Calculated properties

Calculations on the point defect V_Cd^{0} (site 3 of 3) in MgCd5Te6 (R3, no. 146) (simulation box of 24 atoms) with TM (remark: doubtful: the moment doesn't fit the electron count, so bands are partly filled on this k-mesh) yield a cell spin magnetic moment of 1.476 μ_B and a largest single-site spin moment (m_max) of 0.172 μ_B.
Calculations on P substituting for O (site 2 of 4) in Ga2GeO5 (Pnnm) (1 in 20) with optB86b-vdW (remark: doubtful: it includes the strain energy of another functional's geometry) yield a substitution energy of 5.53 eV.
Calculations on BaAg3Sb2 (C2/m, no. 12) with PET-OMAD-S (machine-learned potential) yield an incompressibility of 54 GPa.
With r²SCAN, we obtain for the point defect P_As (next to 1 Ga and 3 In) in ordered In0.5Ga0.25Al0.25As (Pm, no. 6) (sublattice concentration 1/16) a unit-cell parameter a of 6.841 Å, a b-axis lattice constant of 4.142 Å, a c lattice constant of 7.173 Å, a ⟨d⟩ from the doped site to its 4 NNs of 2.491 Å and a per-atom volume change ΔV/V_0 of -0.670 %.